Relaxed structures from a DFT study of WF adsorbed on Si-terminated tetragonal WSi2(112) precovered with 9.6 F per nm²

They can include metastable forms and reference structures, such as a clean host or a free molecule. Learned potentials proposed many of the starting structures, and made any amorphous part.

A slab (F13Si60W25), relaxed in rev-vdW-DF2 with the first 48 atoms held:
98
Lattice="12.8777 0 0 -3.2607 9.6582 0 0 0 25" pbc="T T F"
Si 3.079 3.092 6
Si 9.518 3.092 6
Si -0.154 6.311 6
Si 6.285 6.311 6
Si 3.051 9.531 6
Si 9.49 9.531 6
Si 5.51 2.3 6.67
Si 11.949 2.3 6.67
Si 2.276 5.519 6.67
Si 8.715 5.519 6.67
Si -0.957 8.739 6.67
Si 5.482 8.739 6.67
W 1.479 1.485 7.322
W 7.918 1.485 7.322
W 4.685 4.705 7.322
W 11.124 4.705 7.322
W 1.451 7.924 7.322
W 7.89 7.924 7.322
Si 3.887 0.671 7.973
Si 10.326 0.671 7.973
Si 0.654 3.89 7.973
Si 7.093 3.89 7.973
Si 3.86 7.109 7.973
Si 10.299 7.109 7.973
Si 3.085 3.098 8.643
Si 9.524 3.098 8.643
Si -0.148 6.317 8.643
Si 6.29 6.317 8.643
Si 3.057 9.537 8.643
Si 9.496 9.537 8.643
W 5.493 2.283 9.294
W 11.932 2.283 9.294
W 2.26 5.503 9.294
W 8.699 5.503 9.294
W -0.973 8.722 9.294
W 5.465 8.722 9.294
Si 1.462 1.468 9.946
Si 7.901 1.468 9.946
Si 4.668 4.688 9.946
Si 11.107 4.688 9.946
Si 1.435 7.907 9.946
Si 7.874 7.907 9.946
Si 3.893 0.676 10.616
Si 10.332 0.676 10.616
Si 0.66 3.896 10.616
Si 7.099 3.896 10.616
Si 3.866 7.115 10.616
Si 10.304 7.115 10.616
W 3.061 3.082 11.235
W 9.507 9.512 11.22
W 9.49 3.084 11.252
W -0.164 6.309 11.254
W 6.282 6.331 11.324
W 3.041 9.51 11.251
Si 2.274 5.49 11.905
Si -0.972 8.749 11.907
Si 5.491 8.718 11.938
Si 5.478 2.277 11.983
Si 11.952 2.292 11.973
Si 8.707 5.497 12.014
Si 1.419 7.899 12.496
Si 7.937 7.94 12.6
Si 7.907 1.522 12.703
Si 4.602 4.644 12.734
Si 11.128 4.71 12.7
Si 1.437 1.434 12.826
W 10.384 0.698 13.181
W 0.693 3.926 13.157
W 7.079 3.946 13.191
W 3.832 7.151 13.203
W 10.377 7.165 13.152
W 3.956 0.653 13.251
Si 3.02 3.051 13.792
Si 9.623 3.055 13.789
Si 9.457 9.454 13.787
Si 3.08 9.557 13.8
Si -0.113 6.31 13.906
Si 6.041 6.173 13.985
Si 5.355 9.213 14.549
Si 2.215 5.528 14.592
Si -0.835 8.654 14.586
Si 8.578 4.837 14.943
F -0.354 2.89 15.105
F 6.085 2.966 15.101
F 9.52 6.217 15.085
W 1.601 7.946 15.052
F 6.841 6.892 15.253
Si 11.393 1.639 15.351
Si 4.91 1.771 15.354
F 2.49 5.004 16.102
F -1.338 8.876 16.113
F 5.244 9.121 16.152
F 12.261 0.672 16.315
F 5.731 0.823 16.39
F 3.945 2.516 16.403
F 10.436 2.328 16.451
F 8.339 4.54 16.486
F 1.67 7.773 16.899

A slab (F13Si60W25), relaxed in rev-vdW-DF2 with the first 48 atoms held:
98
Lattice="12.8777 0 0 -3.2607 9.6582 0 0 0 25" pbc="T T F"
Si 3.079 3.092 6
Si 9.518 3.092 6
Si -0.154 6.311 6
Si 6.285 6.311 6
Si 3.051 9.531 6
Si 9.49 9.531 6
Si 5.51 2.3 6.67
Si 11.949 2.3 6.67
Si 2.276 5.519 6.67
Si 8.715 5.519 6.67
Si -0.957 8.739 6.67
Si 5.482 8.739 6.67
W 1.479 1.485 7.322
W 7.918 1.485 7.322
W 4.685 4.705 7.322
W 11.124 4.705 7.322
W 1.451 7.924 7.322
W 7.89 7.924 7.322
Si 3.887 0.671 7.973
Si 10.326 0.671 7.973
Si 0.654 3.89 7.973
Si 7.093 3.89 7.973
Si 3.86 7.109 7.973
Si 10.299 7.109 7.973
Si 3.085 3.098 8.643
Si 9.524 3.098 8.643
Si -0.148 6.317 8.643
Si 6.29 6.317 8.643
Si 3.057 9.537 8.643
Si 9.496 9.537 8.643
W 5.493 2.283 9.294
W 11.932 2.283 9.294
W 2.26 5.503 9.294
W 8.699 5.503 9.294
W -0.973 8.722 9.294
W 5.465 8.722 9.294
Si 1.462 1.468 9.946
Si 7.901 1.468 9.946
Si 4.668 4.688 9.946
Si 11.107 4.688 9.946
Si 1.435 7.907 9.946
Si 7.874 7.907 9.946
Si 3.893 0.676 10.616
Si 10.332 0.676 10.616
Si 0.66 3.896 10.616
Si 7.099 3.896 10.616
Si 3.866 7.115 10.616
Si 10.304 7.115 10.616
W 9.511 3.075 11.21
W 6.267 6.298 11.237
W 9.491 9.52 11.239
W 3.074 3.102 11.258
W -0.166 6.3 11.254
W 3.054 9.54 11.328
Si 5.509 2.289 11.922
Si 2.269 5.507 11.909
Si 5.454 8.728 11.918
Si 11.955 2.264 12.016
Si 8.731 5.483 11.986
Si -1.021 8.737 11.957
Si 1.403 7.885 12.537
Si 1.496 1.499 12.587
Si 7.986 1.535 12.616
Si 7.873 7.873 12.596
Si 11.092 4.691 12.746
Si 4.614 4.692 12.831
W 3.924 0.67 13.198
W 10.365 0.667 13.181
W 7.098 3.929 13.178
W 0.708 3.951 13.153
W 3.851 7.145 13.189
W 10.319 7.191 13.195
Si 2.967 2.983 13.838
Si 9.503 3.101 13.778
Si 6.268 6.29 13.801
Si -0.132 6.312 13.921
Si 2.943 9.428 13.984
Si 5.39 2.628 14.525
Si 5.791 8.584 14.529
Si 8.947 8.94 14.496
Si 2.283 5.566 14.568
Si -0.864 8.629 14.587
Si 11.531 1.825 15.041
F -0.344 3.184 15.049
F 7.044 0.654 15.123
F 9.303 5.908 15.183
W 1.478 7.885 15.159
F 0.11 0.836 15.316
Si 8.055 4.801 15.399
F 8.514 8.408 15.957
F 5.242 2.593 16.127
F 2.629 4.987 16.055
F 5.621 8.512 16.122
F -1.314 8.909 16.129
F 8.73 3.767 16.434
F 7.072 5.611 16.39
F 11.009 1.884 16.539
F 1.572 7.873 17.007
